{"formula": "protolytic elimination of H2 from SiH(CH3)3 + HI to form SiI(CH3)3 in the gas phase", "xc": "transition-state theory with Eckart tunneling on CCSD(T)//ωB97X-D3(BJ)", "remark": "the same calculation in ωB97M-V missed its lab check on rates; its basis overbinds saddles with such heavy atoms, so the barrier is probably too low", "log10 of the rate constant in cm³ molecule⁻¹ s⁻¹ (100 °C, high-pressure limit)": -31.4, "log10 of the rate constant in cm³ molecule⁻¹ s⁻¹ (200 °C, high-pressure limit)": -27.4, "log10 of the rate constant in cm³ molecule⁻¹ s⁻¹ (300 °C, high-pressure limit)": -24.9, "log10 of the rate constant in cm³ molecule⁻¹ s⁻¹ (400 °C, high-pressure limit)": -23.0}
{"formula": "gas-phase reaction PMe2(SH) → PMe2 + SH", "xc": "CCSD(T)//PBE0-D3(BJ)", "remark": "not checked against measurements", "bond dissociation enthalpy at 298 K [kJ/mol]": 287.1}
{"formula": "(101) surface of α-cristobalite SiO2 with a single-silanol density of 4.9 nm⁻²", "case": "surface O atom (bonded to H and Si, and to Hf of the adsorbate; level with the adsorbate-free surface's top heavy atom) beside the adsorbed product of the step O-Hf(OMe)3* + H2O → O-Hf(OH)(OMe)2* + MeOH (earlier: Hf(OMe)4 monomer binds at O-H and loses OMe as MeOH), at a coverage of 0.61/nm²", "xc": "r2SCAN ΔSCF on r2SCAN+rVV10 geometries", "remark": "its lab check passed, but had no case like this; the product may have lower forms", "core-level O 1s binding energy (from the vacuum level of the adsorbate-free surface, calibrated to one measured line) [eV]": 539.58, "core-level O 1s binding-energy shift (relative to the substrate's own line) [eV]": 1.61, "initial-state part of the O 1s shift (relative to the substrate's own line) [eV]": 1.33, "final-state (screening) part of the O 1s shift (relative to the substrate's own line) [eV]": 0.28}
{"formula": "[Ca(HO2)(OH)(H2O)5] in water", "case": "distorted pentagonal bipyramidal, singlet, ligand bound by 1 OH, protonated at coordinated O; ligand, in any protonation state: peroxide", "xc": "ωB97M-V/SMD//B3LYP-D4 with no outer waters", "HOMO energy [eV]": -9.096, "LUMO energy (may be a diffuse state) [eV]": 0.528, "continuum solvation energy [kJ/mol]": -228.8, "dipole moment [D]": 11.32}
{"formula": "the gas-phase dissociative electron attachment e⁻ + PO2H → P(O)H + O⁻", "xc": "B2GP-PLYP-D3(BJ)//ωB97X-D3(BJ)", "remark": "not checked against measurements", "thermochemical threshold energy at 0 K [eV]": 4.39}
{"formula": "non-crystalline InGaZnO4 with 6.9 surface OH groups per square nanometer", "case": "bis(ethylcyclopentadienyl)ruthenium adsorbed, lateral cell area 1.16 nm², under 10 Pa of gas", "xc": "transition-state theory on r2SCAN+rVV10", "remark": "not checked against measurements; crowded by its periodic images; one patch of a glass that a learned potential made; the slab has a lower form", "log10 of the equilibrium fractional coverage by the intact molecule, ignoring reactions (250 °C)": -2.3}
{"formula": "cyclo[C(CH(CH2)2)CHCC(CH3)(O)CHCH]* + O* → cyclo[C(CH(CH2)2)CCHC(CH3)(O)CCH]* + OH* on Ru(10-15)", "xc": "rev-vdW-DF2", "remark": "not checked against measurements", "reaction energy (each species adsorbed separately) [eV]": 0.44}
{"formula": "clean (2 × 1) Si(001) surface", "case": "band of the antisymmetric B-H stretch of BH2 bonded to Ge (one mode per cell) at the reacting site after the step BH3(g) → BH2* + H* (at neighbouring atoms of two dimers in one row (bare Si and bare Ge)), computational cell 2.4 nm² in area", "xc": "r2SCAN+rVV10", "remark": "the product may have lower forms", "mean length of the stretching bonds [Å]": 1.190, "Cartesian force constant between the bond's two atoms (along the bond) [eV/Å²]": 22.8}
{"formula": "isolated P⁰–S⁰ atom pair", "case": "state: lowest found, ratio: interaction energy / unscreened nuclear repulsion energy", "xc": "scalar-relativistic r2SCAN", "remark": "not checked against measurements", "screening function (0.125 Å apart)": 0.434, "screening function (0.15 Å apart)": 0.380, "screening function (0.2 Å apart)": 0.294, "screening function (0.25 Å apart)": 0.231, "screening function (0.3 Å apart)": 0.187, "screening function (0.35 Å apart)": 0.158}
{"formula": "Al in place of one Si atom in the top plane of the Ni/Si-terminated NiSi(111) surface", "case": "axes b < a < c", "xc": "r2SCAN+rVV10 on rescaled rev-vdW-DF2 geometries", "remark": "the same calculation in rev-vdW-DF2 missed its lab check on pure metals", "substitution energy (Al taken from solid Al, Si returned to solid Si) [eV]": -0.13, "segregation energy (from the like site 4.9 Å deep, negative if this site is favored) [eV]": -0.06}
{"formula": "NiCl adsorbed on the Si-terminated NiSi2(111) surface", "xc": "r2SCAN+rVV10//rev-vdW-DF2", "remark": "the same calculation in rev-vdW-DF2 missed its lab check", "formation energy (against Ni(s), HCl(g) and H2(g)) [eV]": -1.41}
{"formula": "gaseous BCl3(PH3)⁻", "case": "doublet, anion of: trichloro(phosphine)boron", "xc": "ωB97X-D3(BJ)", "highest Hirshfeld spin population on one Cl atom": 0.06, "Hirshfeld spin population on the phosphine ligand": 0.68}